[r²SCAN] TiCoRhGe (space group F-43m): magnetic moment on the titanium atom = 0.07 μB, magnetic moment on the cobalt atom = 1.62 μB, magnetic moment on the rhodium atom = 0.33 μB, magnetic moment on the germanium atom = 0.05 μB
[r²SCAN+rVV10] Cs2IrBr2F4 (space group I4/mmm): magnetic moment on the iridium atom = 0.52 μB, magnetic moment on the fluorine atom = 0.06 μB
[r²SCAN] CuMnSbS4 (space group Imma): magnetic moment on the copper atom = -0.09 μB, magnetic moment on the manganese atom = 3.96 μB
[r²SCAN] Ba4YNb3O12 (space group Im-3m): magnetic moment on the niobium atom = 0.26 μB
[r²SCAN+rVV10] K2CePuS4 (space group P2/m): magnetic moment on the cerium atom = 0.99 μB
[r²SCAN] NaCu2F6 (space group C2/m): magnetic moment on the copper atom = 1.03 μB
[r²SCAN] GdAuAl4Ge2 (space group R-3m): magnetic moment on the gadolinium atom = 7.07 μB
[r²SCAN] L12 WCo3: magnetic moment on the tungsten atom = -0.18 μB, magnetic moment on the cobalt atom = 0.48 μB
[r²SCAN] Li6CuF12 (space group R-3): magnetic moment on the copper atom = -0.06 μB
[r²SCAN+U] CoP4O11 (space group P2_1/c): magnetic moment on the cobalt atom = 2.66 μB
[r²SCAN+U] LaCu3Ni4O12 (space group Im-3): magnetic moment on the copper atom = 0.11 μB, magnetic moment on the nickel atom = 1.16 μB, magnetic moment on the oxygen atom = -0.09 μB
[r²SCAN+rVV10] Rb3CePu2Se6 (space group C2/m): magnetic moment on the cerium atom = 1.03 μB, magnetic moment on the plutonium atom = 4.83 μB